Q: What does DD-r2SCAN give for P on Si's site next to interstitial H in 4H-SiC [P63mc] (on the hexagonal site of Si, net spin 1 μB at charge +1 and 0 μB at charge 0, in a metastable form at charge +1) (remark: one charge is never the lowest (negative U))?
A: The E(+/0) - E$_{VBM}$ is 0.80 eV and the E$_{CBM}$ - E(+/0) is 2.71 eV.

Q: What does LDA on r2SCAN+rVV10 geometries give for a t-HfO$_{2}$ (100) slab in vacuum (P42/nmc, 8 cation layers) (indexing cell 3.6 × 3.6 × 5.2 Å, biaxial strain: -1.5%, adsorbates: none) (remark: not checked against measurements)?
A: The energy of the equally strained parent crystal relative to the unstrained bulk monoclinic (P21/c) phase is 109.0 meV per cation.

Task: estimate the DFT (r2SCAN) result for the In$_{Si}$–C$_{Si}$ pair in diamond cubic Si (charge -1, C3v symmetry, local vibrational mode: the highest of 2, 2-fold degenerate).
Answer: harmonic vibrational frequency 667 cm-1, ω$_{harm}$ (64-site cell, 1 k-point) 664 cm-1 and harmonic frequency with ¹³C substituted for ¹²C at the defect C atom 646 cm-1

Task: estimate the DFT (LDA) result for polar orthorhombic (Pca21) Hf0.5Zr0.5O2 with uncompensated vacancies on 6.25% of the O sites (stress-free, one quasi-random Hf16Zr16O60 cell) (remark: not checked against measurements).
Answer: B$_{H}$ 204 GPa and shear modulus (Voigt–Reuss–Hill average) 106 GPa

Task: estimate the RPBE//r2SCAN+rVV10 result for AlN(10-10), with one F on each top Al and one H on each top N, after adsorbing 8.6 HF per nm² (0.93 nm² cell) (remark: a rebuilt layer, which a real surface needn't reach).
Answer: vacuum potential energy step change from the unmodified surface, relative to the deep-slab potential -1.07 eV

Q: What does harmonic transition-state theory on r2SCAN+rVV10//rev-vdW-DF2 give for CH$_{3}$C(CH)C(CH$_{2}$)CH$_{3}$(ads) → CH$_{3}$C(C)C(CH$_{2}$)CH$_{3}$(ads) + H(ads) on the Ru(10-15) surface (remark: the same calculation in rev-vdW-DF2 missed its lab check on barriers)?
A: The log10 of the forward rate coefficient in s⁻¹ at 200 °C is 11.6, the log10 of the forward rate coefficient in s⁻¹ at 300 °C is 12.0, the log10 of the forward rate coefficient in s⁻¹ at 400 °C is 12.2 and the lg(k$_{rev}$/s⁻¹) at 300 °C, site-normalised, unit coverages is 3.8.

Q: What does harmonic transition-state theory on rev-vdW-DF2 give for the reaction SiHCl* → SiCl* + H* on Ir(111) (remark: this method missed its lab check on barriers; the saddle is mainly another motion than the bond's breaking)?
A: The log10 of the forward rate coefficient in s⁻¹ at 200 °C is 10.8, the log10 of the forward rate coefficient in s⁻¹ at 300 °C is 11.1, the log10 of the forward rate coefficient in s⁻¹ at 400 °C is 11.4 and the lg(k$_{rev}$/s⁻¹) at 300 °C, site-normalised, unit coverages is 4.2.

Q: What does HSE06-D3(BJ)//r2SCAN+rVV10 with a CCSD(T) cluster correction give for the reaction O-SiHMe2* + H → O-SiHMe(CH2)* + H2 (hydrogen abstraction by a radical; following O-H* + SiH2Me2 → O-SiHMe2* + H2; the grafted Si is bonded to one O of the surface) on low-cristobalite SiO$_{2}$(101) carrying 4.9 single (Q³) SiOH groups per 100 Å² (slab area 1.63 nm² per cell) (remark: not checked against measurements; no other adsorption site was searched)?
A: The pre-reaction adsorption energy (negative = energetically favorable) is -0.04 eV.

Q: What does RPBE at r2SCAN's lattice give for the C$_{O}$–C$_{O}$ pair in monoclinic Ga$_{2}$O$_{3}$ (charge -1, at a 3-fold site of O, Ci but nearly C2h symmetry)?
A: The bond length r(C–C) in the defect center is 1.469 Å.

Task: estimate the r2SCAN-D4//ωB97X-D3(BJ) result for the gas-phase ion-pair formation e⁻ + MoCl(NCMe)2 → MoCl(NCMe)⁻ + MeCN⁺ + e⁻ (NCMe: acetonitrile) (remark: not checked against measurements).
Answer: thermochemical threshold at 0 K 11.10 eV

Task: estimate the optB88-vdW//rev-vdW-DF2 result for the reaction Ta(CH3)3Cl* + AlH(CH3)2Cl* → TaH(CH3)3Cl* + Al(CH3)2Cl* on Al-terminated Al3Ta(110) (remark: the same calculation in rev-vdW-DF2 missed its lab check).
Answer: activation barrier with respect to the separately adsorbed reactants 0.98 eV

Q: What does r2SCAN-D4//ωB97X-D3(BJ) give for the gas-phase dissociation SiMe2(NHtBu) → SiMe2 + NHtBu (remark: not checked against measurements)?
A: The 0 K bond dissociation energy is 3.28 eV.

Task: estimate the transition-state theory on rev-vdW-DF2//r2SCAN+rVV10 result for the reaction O-Sn(iPr)(NMe2)2* + H2O → O-Sn(iPr)(NMe2)(OH)* + HNMe2 (co-reactant's ligand exchange; following O-H* + Sn(iPr)(NMe2)3 → O-Sn(iPr)(NMe2)2* + HNMe2; the grafted Sn is bonded to two O of the surface) on amorphous InGaZnO4 with 6.9 OH per nm² (1.16 nm² cell) (remark: r2SCAN+rVV10 missed its lab check on barriers; one patch of a glass that a learned potential made).
Answer: log10 r (r in s⁻¹ per free site), from the gas phase at 1 Torr and 100 °C 4.0, log10 r (r in s⁻¹ per free site), from the gas phase at 1 Torr and 200 °C 3.6, log10 r (r in s⁻¹ per free site), from the gas phase at 1 Torr and 300 °C 3.4, log10 r (r in s⁻¹ per free site), from the gas phase at 1 Torr and 400 °C 3.2, log10 k (s⁻¹) for barrier crossing from the adsorbed state, 100 °C 5.2 and log10 k (s⁻¹) for barrier crossing from the adsorbed state, 200 °C 6.8

Q: What does DFT (r2SCAN) give for Ir$_{Ga}$ in ZB GaAs (remark: the spin is unsure)?
A: The number of unpaired electrons in the +2 charge state is 0.0, the number of unpaired electrons in the +1 charge state is 1, the number of unpaired electrons in the 0 charge state is 0.0, the number of unpaired electrons in the -1 charge state is 1, the Ir local moment for q = +1 (PAW sphere) is 0.40 μ_B and the Ir local moment for q = -1 (PAW sphere) is 0.43 μ_B.

Q: What does ωB97X-D3(BJ) give for the gas-phase reaction SiCl3(CH2CH2CH3) + SiH3NHSiH3 → SiCl2(N(SiH3)2)(CH2CH2CH3) + HCl (second reactant: a molecular model of an imide bridge; surface modeled: silicon nitride)?
A: The internuclear separation of the reacting Si–Cl bond in the first reactant is 2.04 Å, the Mayer bond index for the Si-Cl bond that reacts in the first reactant is 1.20, the Si Hirshfeld charge (first reactant) is 0.36 e, the reacting H-N bond distance in reactant 2 is 1.01 Å and the MBO of the reacting H–N bond in reactant 2 is 0.91.

Q: What does r2SCAN+rVV10 give for NH$_{2}$ adsorbed on TiN(111) terminated by a NH monolayer that continues the N sublattice (coverage 1.08 per nm², reacted: NH3 (with H from the surface, unbound)) (remark: not checked against measurements; an idealized termination; other products may be lower)?
A: The reactive adsorption energy relative to the gas-phase molecule (negative = exothermic) is -2.29 eV.